InGaZnO4 with an amorphous structure, Zn atom (bonded to 5 O; to 4 O without the defect; 2.41 Å from the defect) at interstitial H (charge -1; as a hydroxyl; nearest metals Zn at 2.2 Å, Zn at 2.4 Å, In at 2.8 Å, Ga at 2.9 Å and Zn at 3.1 Å) by r2SCAN (remark: not checked against measurements; a learned potential made the glass; metals trap two of the electrons, and in HSE06 such forms are almost never as stable as charge +1; includes a lasting rearrangement of the glass; without the cell's charged background, about 0.2 eV higher per unit of positive charge; with the core hole its sign may differ) => initial-state Zn 1s binding energy relative to the average for zinc in the defect-free film -0.29 eV, initial-state ΔBE(Zn 1s) vs. the same atom without the defect -0.31 eV